{"formula": "monoclinic zirconium(IV) oxide", "case": "Si on the Zr site complexed with Cl on the O site (Si_Zr–Cl_O), in its lowest form at each charge", "xc": "hybrid DFT (HSE06)", "remark": "not checked against measurements", "change in defect formation energy at -1.5% volumetric strain under hydrostatic deformation, charge state +1, Fermi level at the VBM [meV]": 65, "change in defect formation energy at +1.5% volumetric strain under hydrostatic deformation, charge state +1, Fermi level at the VBM [meV]": -86, "strain-induced shift in formation energy under -2% in-plane biaxial strain on (001), q = +1, EF = E_VBM [meV]": -471, "strain-induced shift in formation energy under +2% in-plane biaxial strain on (001), q = +1, EF = E_VBM [meV]": 169, "formation energy change ΔE_form at the VBM for defect charge +1 (uniaxial stress ∥ [100], -1% strain) [meV]": -33, "formation energy change ΔE_form at the VBM for defect charge +1 (uniaxial stress ∥ [100], +1% strain) [meV]": 35}
{"formula": "alpha-gallium mononitride", "case": "Si on the Ga site complexed with Fe on the Ga site (Si_Ga–Fe_Ga), in its lowest form at each charge", "xc": "hybrid DFT (HSE06)", "remark": "not checked against measurements", "change in defect formation energy at -1.5% volumetric strain under hydrostatic deformation, charge state +1, Fermi level at the VBM [meV]": -80, "change in defect formation energy at +1.5% volumetric strain under hydrostatic deformation, charge state +1, Fermi level at the VBM [meV]": 78, "strain-induced shift in formation energy under -2% in-plane biaxial strain on (001), q = +1, EF = E_VBM [meV]": -86, "strain-induced shift in formation energy under +2% in-plane biaxial strain on (001), q = +1, EF = E_VBM [meV]": 205, "formation enthalpy change of the defect in charge state +1 with uniaxial loading along [100] to -1% strain, preferred orientation, Fermi energy at the valence-band edge [meV]": 19, "formation enthalpy change of the defect in charge state +1 with uniaxial loading along [100] to +1% strain, preferred orientation, Fermi energy at the valence-band edge [meV]": 41}
{"formula": "zincite (zinc monoxide)", "case": "N on the O site complexed with Al on the Zn site (N_O–Al_Zn), in its lowest form at each charge", "xc": "hybrid DFT (HSE06)", "remark": "not checked against measurements", "formation energy relative to the unstrained crystal at -1.5% hydrostatic volume strain, defect charge 0 [meV]": -49, "formation energy relative to the unstrained crystal at +1.5% hydrostatic volume strain, defect charge 0 [meV]": 47, "formation enthalpy change of the defect in charge state 0 with -2% equibiaxial strain in the (001) plane [meV]": -64, "formation enthalpy change of the defect in charge state 0 with +2% equibiaxial strain in the (001) plane [meV]": 74, "strain-induced shift in formation energy for the lowest-energy defect orientation, uniaxial stress along [100], -1% strain, q = 0 [meV]": -10, "strain-induced shift in formation energy for the lowest-energy defect orientation, uniaxial stress along [100], +1% strain, q = 0 [meV]": 10}